Mg6Y2Zr in P6/mmm, #191, neutral magnesium-site vacancy, 27-atom supercell, referenced to the pure elements; DFT (PBEsol); ΔE_f 1.4 eV